First-principles data

bare Ir(111), band of the bend of SiH bonded to Cl and two Ir (the lower in wavenumber of 2 such; one mode per cell) at the reacting site before the step SiH2Cl* → SiH2* + Cl* (earlier: SiH2Cl2 dissociates at its bond to Cl), 1.0 nm² cell
functional: PBEsol
remark: not checked against measurements; one H had left the Si atom beforehand, which the equation doesn't show
per-cell infrared absorption intensity for light polarized normal to the surface: 1.6 km/mol

the reactant complex of the gas-phase ligand exchange NiHCl + AlH3 → NiH2 + AlH2Cl, triplet
functional: PW6B95-D3(BJ)//ωB97X-D3(BJ)
remark: not checked against measurements
enthalpy relative to the separated reactants at 298 K: -170.7 kJ/mol

theta-aluminium oxide, Mg at the Al position, on Al bonded to 6 O at 1.93 Å on average, magnetization 2 μB per cell at charge +1 and 1 μB per cell at charge 0
functional: DD-r²SCAN + one-dimensional multiphonon theory with HSE06 coupling
remark: from an extrapolated curve; near or past the s-wave limit, so it only shows fast capture; such values missed their lab check badly, and real capture can be far faster
hole capture cross section by direct multiphonon emission at room temperature for the defect in charge state 0: 5.9e-14 cm²

polar orthorhombic hafnium dioxide [Pca2_1], N at the O position paired with Ta at the Hf position, minimum-energy configuration at every charge state
functional: HSE06
remark: its two charges lie on unlike sites or axes; not checked against measurements
charge-state transition level (+1/0) referenced to the VBM: 1.61 eV
pressure coefficient of ε(+1/0) − E_V: 0 meV/GPa
pressure coefficient of the (+1/0) transition level relative to the conduction band, as depth below the CBM: 8 meV/GPa

initially bare β-Si3N4(10-10), then modified (added HF: 0.8 per nm²), recoil ejection of H from the surface, primary knock-on atom H, 1.33 Å deeper than the outermost atom, 1 H–N bond to the slab, directed along the normal toward vacuum, 1.32 nm² cell, 0 K
functional: HSE06 on r²SCAN geometries
remark: not checked against measurements
ΔE for removal of neutral H to infinity (all atoms frozen): 4.46 eV

wurtzite gallium mononitride, Mn at the Ga position paired with a missing N atom, minimum-energy configuration at every charge state
functional: HSE06
remark: not checked against measurements
E_f(strained) − E_f(unstrained) for q = +1 at E_F = E_VBM, hydrostatic ΔV/V_0 = -1.5%: -22 meV
E_f(strained) − E_f(unstrained) for q = +1 at E_F = E_VBM, hydrostatic ΔV/V_0 = +1.5%: 7 meV
formation energy at -2% (001) biaxial strain relative to the unstrained crystal, charge state +1, Fermi level at the valence band maximum: 125 meV
formation energy at +2% (001) biaxial strain relative to the unstrained crystal, charge state +1, Fermi level at the valence band maximum: -96 meV
formation energy at -1% strain under [100] uniaxial stress relative to the unstrained crystal, charge state +1, energetically most favourable orientation, Fermi level at the valence band maximum: 60 meV
formation energy at +1% strain under [100] uniaxial stress relative to the unstrained crystal, charge state +1, energetically most favourable orientation, Fermi level at the valence band maximum: -7 meV

TiN [Fm-3m], Ga on Ti's site
functional: PBEsol on r²SCAN geometries
remark: not checked against measurements
Ga impurity formation energy, referenced to bulk Ga and bulk Ti: 4.41 eV

formerly bare c-TaN(100) after exchanging 7.8 N per nm² for O at 2 O per N, removal of one surface atom as TaO2(g), 0.77 nm² slab cell
functional: rev-vdW-DF2//r²SCAN+rVV10
remark: not checked against measurements; a rebuilt layer, which a real surface needn't reach; an upper bound; r2SCAN+rVV10's magnetism here may be an artefact; the slab may be too thin; the starting surface has a lower form
energy required for removal at the least strongly held site found, any ligands being taken from the surface: 8.07 eV

hydrogenated amorphous SiC with 42 atomic percent hydrogen (simulated as Si40C44H60), reaction Si-C + HBr → Si-Br + H-C of one molecule with one Si-C bond, single typical site, bond length 1.92 Å, first shell of target Si: 4 C, of leaving C: 2 H and 2 Si, angles to the bond at C: 103°, 109°, 120°
functional: PBE0-D3(BJ) on r²SCAN+rVV10 geometries
remark: the glass is a bond-switching model
theoretical supercell bandgap at the Γ point prior to insertion of the molecule: 4.47 eV
theoretical band gap E_g of the simulation cell (Γ point, pre-reactive complex): 4.46 eV
theoretical band gap E_g of the simulation cell (Γ point, product): 4.09 eV

HCl-treated Si(111) (starting termination of one H per top Si, uptake of 5.2 HCl per nm²), recoil ejection of SiHCl2 from the surface, whole SiHCl2 group kicked along the outward surface normal, 1 Si–Si bond to the surface, group's Si atom 2.82 Å below the topmost atom, 1.15 nm² cell, 0 K
functional: RPBE on r²SCAN geometries
remark: the same calculation in r2SCAN missed its lab check on differences between elements' cohesive energies
energy required to fully detach neutral SiHCl2 without re-optimisation of either fragment: 2.43 eV

anatase TiO2 [I41/amd], vacancy of Ti, net spin 1 μB at charge -1 and 0 μB at charge -2, in a metastable form at charge -2
functional: HISS
remark: one charge is never the lowest (negative U); such barriers missed their lab check, and real ones can be far lower
ΔE_b for electron capture, q = -1 (classical, from potential energy curves along the configuration coordinate): 0.00 eV
non-radiative electron-capture barrier by Marcus theory, starting from charge state -1: 0.00 eV

α-cristobalite SiO2(101) with 4.9 single silanols per nm², band of the symmetric N-C stretch of CH3 bonded to N (one mode per cell) at the reacting site after the step O-H* + SiMe2(NMe2)2 → O-SiMe2(NMe2)* + HNMe2, 1.6 nm² cell
functional: PBEsol
remark: the product may have lower forms
mean internuclear distance r of the bonds taking part in the stretch: 1.468 Å

SiI3N(C(CH3)(NCH(CH3)2))(CH(CH3)2) adsorbed on Ni/Si-terminated NiSi(010) (axes b < a < c)
functional: rev-vdW-DF2
remark: this method missed its lab check on binding energies; the surface itself rearranges; a lower, chelated state may have been missed
harmonic free energy of adsorption at 10 Pa and 200 °C: 0.52 eV
harmonic free energy of adsorption at 10 Pa and 300 °C: 0.82 eV
harmonic free energy of adsorption at 10 Pa and 400 °C: 1.12 eV

pentatitanium trisilicide [P6_3/mcm], Ga diffusion by exchange with a vacancy, on the Ti sublattice, in a pair with one Ti vacancy
functional: RPBE on r²SCAN geometries
remark: not checked against measurements
binding energy of the solute–vacancy pair (positive values mean binding): 0.24 eV

molybdenum (110) (clean starting surface, added hydrogen coverage 1.2 nm⁻²), recoil ejection of H from the surface, T = 0 K, cell area A = 0.84 nm², E_recoil = 3.258 eV, outward and ⊥ surface, outermost H bound to 3 substrate Mo atoms, single trajectory
functional: r²SCAN molecular dynamics
peak retarding force on the recoiling hydrogen atom: 1.93 eV/Å
upward displacement of the H atom at maximum force: 0.98 Å
polar ejection angle θ as the H clears the surface: 17 deg
E_∥ of H as it clears the surface: 0.02 eV
slab kinetic energy as the H atom clears the surface: 0.01 eV
maximum atomic displacement in the slab as the H atom clears the surface: 0.01 Å

the transition state of the gas-phase ligand exchange MoCp2Cl2 + AlCl3 → MoCpCl3 + AlCpCl2, singlet path, step 1 of 2
functional: ωB97X-D3(BJ)
remark: spin-contaminated
Al–C distance (bond formed in the reaction): 2.03 Å
MBO of the Al–C bond that forms in the reaction: 0.70